DFT results

DD-PBE0 on HSE06 geometries gives a pair made of an O substitutional and a Ge substitutional in cubic diamond (C) (charge -1, spin 1/2, about C1 symmetry, nucleus: C with 1 O at 1.31 Å and 3 C at 1.50 to 1.53 Å, 3.03 Å from the atom with the most spin) an isotropic ¹³C hyperfine coupling a of 26.0 MHz, an axial ¹³C hyperfine coupling b (A∥ = a + 2b) of 4.55 MHz and a net spin on the atom (in its Voronoi cell) of 0.030 electrons. ωB97M-V/SMD//B3LYP-D4 gives F⁻-mediated splitting of SnF3-OSn(OH)3 (SnO2 model cluster) at its Sn–O bond under aqueous conditions (with 3 extra explicit water molecules and 1 M etchant, route where the new group first attaches to the metal) (remark: this method missed its lab check; no saddle was found, so a constrained structure stands in for it; includes the metal's uptake of water; the metal may hold too few waters; forms with a further bridge, which can be much lower, were left out) a Gibbs energy of the second transition state relative to the separated reactants (Sn-O breaks, 25 °C) of -125.4 kJ/mol. r2SCAN meta-GGA gives a pair made of F at an interstitial site and an Al substitutional in Ge (at the measured lattice, charge 0, C1 but nearly Cs symmetry, local vibrational mode: the 2nd highest of 4, an asymmetric Ge-Al-Ge stretch) (remark: the cell may be too small) an angle of the motion from a ⟨111⟩ direction (for the defect's Al) of 25 degrees. r2SCAN+rVV10 on rescaled PBEsol geometries gives the step along [1-10] on the (110) surface of Cu (space group Fm-3m) (unreconstructed, one layer high) (remark: this method missed its lab check; not converged with the slab's thickness or the k-mesh) a step formation energy per length (extrapolated to an isolated step from terraces 5.4 to 16.1 Å wide) of 6.9 meV/Å. rev-vdW-DF2 predicts that HI* → H* + I* on D0₂₃-ZrAl3(110), Al termination (remark: this method missed its lab check) has an activation barrier from the adsorbed reactant of 0.00 eV and an energy of the transition state relative to the gas-phase reactant of -0.39 eV. r2SCAN ΔSCF on r2SCAN+rVV10 geometries gives a Si atom (in a molecule with no bond to the surface; bonded to 2 H and 2 N) of intact adsorbed SiH2(NEt2)2 on β-Si3N4 (0001) with surface densities of 6.0 nm⁻² for NH2 and 6.0 nm⁻² for NH (surface coverage 0.67 nm⁻²) (remark: its lab check passed, but had no case like this) a core-level Si 2p3/2 binding energy (from the vacuum level of the adsorbate-free surface, calibrated to one measured line) of 105.43 eV, a core-level Si 2p3/2 binding-energy shift (relative to the substrate's own line) of 0.76 eV, an initial-state part of the Si 2p3/2 shift (relative to the substrate's own line) of 0.19 eV and a final-state (screening) part of the Si 2p3/2 shift (relative to the substrate's own line) of 0.57 eV. r2SCAN meta-GGA gives a Ga interstitial in Ga1 P1 (total magnetic moment 1 μB for q = +2 and 0 μB for q = +1, metastable configuration at q = +1) (remark: such energies were too low in their lab check) a vertical emission energy if radiative (electron capture at charge +2) of 1.42 eV, a vertical photoionization energy (electron release from charge +1) of 1.61 eV, a vertical emission energy if radiative (hole capture at charge +1) of 0.23 eV and a vertical photoionization energy (hole release from charge +2) of 0.43 eV. RPBE predicts that a single Ag adatom at a close-packed step of fcc Co(100) has a distance to the nearest Co atom (at the step's foot) of 2.70 Å, a Bader charge (at the step's foot) of -0.09 e and a magnitude of its Hirshfeld spin moment (at the step's foot) of 0.00 μB. r2SCAN meta-GGA gives a regular Si–N bond in the interfacial region of Si4O5N2 on Si(001) (0.9 Å into the Si from interface 1, total charge 0, reaction: Si-N + H2O → Si-OH + H-N) (remark: one path at one site in one model; an end point may not be fully relaxed; not checked against measurements) an energy of the initial state relative to the neutral site alone and H2O in the gas of -0.38 eV, an energy of the transition state relative to the neutral site alone and H2O in the gas of 3.34 eV and an energy of the final state relative to the neutral site alone and H2O in the gas of 1.12 eV. r2SCAN+rVV10 predicts that an SnS-type monolayer of SiS (in a form with the cell's two metals shifted opposite ways, on the polar form's lattice) (remark: not checked against measurements; the gap closes away from the polar form, so it's sensitive to the k-mesh; the gap closes, so it's sensitive to the k-mesh) has an energy relative to the polar form of 357.81 meV per 4-atom cell. PBE0-D3(BJ)/SMD//B3LYP-D4 with no outer waters predicts that [RuI(H2O)5]²⁺ + I⁻ = [RuI2(H2O)4]⁺ + H2O in aqueous solution (remark: the same calculation in ωB97M-V/SMD missed its lab check; the method's mean absolute error on like measurements is 10.0 log units) has a log10 of the binding constant at 25 °C of 9.8. rev-vdW-DF2 gives the transition state for diffusion of N into the Al/Ru-terminated RuAl(110) surface (the most weakly bound atom of an adsorbed layer of 5.3 N atoms/nm² (4 per cell), with the others left on the surface, between its most stable site on the surface and that up to 2.15 Å deep) a vibrational frequency of N in the fixed host (lower of two modes across the path) of 476 cm⁻¹ and a vibrational frequency of N in the fixed host (higher of two modes across the path) of 726 cm⁻¹.